Calculated properties

* Ba₂YBiO₆ (R3̄): r²SCAN electronic permittivity by r2SCAN 4.36